| crystal | symmetry | case | method | remark | E_form [eV] |
|---|---|---|---|---|---|
| hexagonal AlAuHf | P-6m2, No. 187 | neutral hafnium vacancy (V_Hf), 36-atom supercell, referenced to the pure elements | TM | doubtful: it includes the strain energy of another functional's geometry | 3.10 |
| cubic Zn4RuY | F-43m, No. 216 | neutral yttrium-on-zinc antisite (Y_Zn), 24-atom supercell, referenced to the pure elements | HSE06 | doubtful: it includes the strain energy of another functional's geometry | 2.01 |
| tetragonal AgMg2Ca3 | P4/mmm, No. 123 | neutral magnesium-on-silver antisite (Mg_Ag), 24-atom supercell, referenced to the pure elements | LDA | doubtful: it includes the strain energy of another functional's geometry | 0.38 |
| monoclinic Ga7InP5As3 | Cm, No. 8 | neutral phosphorus vacancy (V_P) (site 5 of 5), 32-atom supercell, referenced to the pure elements | r²SCAN+D3(BJ)-ATM | - | 3.57 |
| rhombohedral Mo3Se3I | R-3, No. 148 | neutral iodine-on-molybdenum antisite (I_Mo), 28-atom supercell, referenced to the pure elements | PET-MAD-S 1.6 (machine-learned potential) | - | 4.45 |
| CdSn4Se5 | I4 | neutral Cd-on-Se antisite (next to 2 Cd and 4 Sn), 30-atom cell, from the pure elements | HSE06 | doubtful: it includes the strain energy of another functional's geometry | 2.42 |
| ScCu9In2 | C2/m | neutral Cu vacancy (site 1 of 3), 36-atom cell, from the pure elements | PET-OMAD-S (machine-learned potential) | - | 0.40 |
| tetragonal SnTi2Mg | P4/mmm, No. 123 | neutral titanium-on-tin antisite (Ti_Sn), 32-atom supercell, referenced to the pure elements | PBEsol | - | 1.72 |